Calculated properties

With r2SCAN-D4/SMD//B3LYP-D4, we obtain for the breaking of the Si-Ge bond in a cluster model of SiGe, Si(GeH$_{3}$)$_{2}$F-GeH$_{3}$, on reaction with HF$_{2}$⁻ in the aqueous phase (associative pathway, 3 additional explicit waters, etchant concentration 1 mol/L) (remark: this method missed its lab check; rough, as its top isn't a saddle; ωB97M-V's barriers for Ge and SiGe are far above those from measured etch rates) a ΔG‡ at 25 °C (maximum rise in G from the reactants or any prior minimum) of 63.1 kJ/mol and a base-10 logarithm of the per-bond Eyring rate in s⁻¹ at 25 °C and an etchant concentration of 1 mol L⁻¹ of 1.7.
Calculations on rutile-type TiO$_{2}$ ((001) film at +1% biaxial strain, space group I212121, the ideal rutile cell's axes a ≤ b, single domain at 0 K and fixed strain) with r2SCAN+rVV10 with PBEsol's Born charges and ε∞ (remark: this method missed its lab check; its symmetry isn't settled; undoped rutile TiO2 comes out much too soft) yield a lowest principal static dielectric constant of 227, a middle eigenvalue of ε$_{static}$ of 228 and a highest principal value of the static permittivity tensor of 407.
With DFT (r2SCAN), we obtain for H hopping between interstitial positions in hcp ruthenium metal (P6$_{3}$/mmc, no. 194) (path: the lowest for long-range travel along one line) (remark: the same calculation in PBEsol missed its lab check) a migration volume (positive if pressure raises the barrier) of 1.1 Å³, a strain derivative of the migration barrier for biaxial strain in the (001) plane (tensile positive) of -77 meV/% and a dE_m/dε (uniaxial stress ∥ [100], tensile ε > 0) of -28 meV/%.
Calculations on the reaction B-C + H2 → B-H + H-C of one molecule with one B-C bond in amorphous SiBCN containing 8 atomic percent hydrogen (modeled as Si$_{28}$B$_{24}$N$_{54}$C$_{8}$H$_{10}$) (at one 1.42 Å bond picked for a low product, with the attacked B bonded to 1 N and 1 C, and the leaving C to 1 B and 2 Si at angles of 117° and 125° to the bond) with r2SCAN on r2SCAN+rVV10 geometries (remark: not checked against measurements; the glass is a bond-switching model; this glass's gap and easiest reactions may be those of defects) yield a reactant complex energy with respect to the isolated molecule and the empty glass of -0.08 eV.